Simulation summary

[r2SCAN+rVV10] Si(111) with one H on each top Si atom, etch step (*Si)3SiH + HCl(g) → (*Si)3SiCl + H2(g) (HCl replacing H), simulation cell with a 1.15 nm² cross-section parallel to the surface (remark: this method missed its lab check on barriers): activation energy from the adsorbed state = 1.32 eV, energy of the TS referenced to the separated reactants = 1.20 eV, activation energy of the reverse reaction, measured from the adsorbed products = 2.10 eV, overall barrier height with desorption, max(Ej − Ei) for state j after state i = 1.32 eV
[rev-vdW-DF2//r2SCAN+rVV10] silanol-terminated SiO₂(101) in the α-cristobalite structure, αOH = 4.9 OH/nm² (single silanols only), reaction O-H* + CoCp2 → O-Co(C5H5)* + CpH (first ligand exchange), cell cross-section 1.63 nm² parallel to the surface (remark: r2SCAN+rVV10 missed its lab check on barriers; a higher saddle may lie on the way; a spin crossing wasn't calculated): activation energy from the adsorbed state = 1.21 eV, apparent barrier referenced to separated reactants = 0.58 eV, reverse reaction barrier relative to the adsorbed product state = 0.76 eV
[RPBE//r2SCAN+rVV10] clean 2×1 surface of pseudomorphic Si₀.₅Ge₀.₅(001) with the Si in-plane lattice parameter (in-plane strain −2.0%), reaction PH3(g) → PH2* + H* (dissociative adsorption) at the two atoms of one dimer (bare Ge and bare Ge), cell cross-section 2.36 nm² parallel to the surface (remark: r2SCAN+rVV10 missed its lab check on barriers; one random arrangement of the alloy; the adsorbed state is at another site): activation energy from the adsorbed state = 1.22 eV
[ωB97M-V//r2SCAN+rVV10] a-Si₃N₄ with 4.3 NH₂/nm² and 4.3 NH/nm², reaction N-H* + AlHMe2 → N-AlHMe* + CH4 (AlHMe2 = hydridodimethylaluminium), cell footprint 1.16 nm² (remark: r2SCAN+rVV10 missed its lab check on barriers; a higher saddle may lie on the way; its edge-sharing tetrahedra may be unusually reactive; one patch of a glass that a learned potential made; the slab has a lower form): activation barrier from the adsorbed state = 1.39 eV, transition-state energy referenced to the reactants at infinite separation = -0.49 eV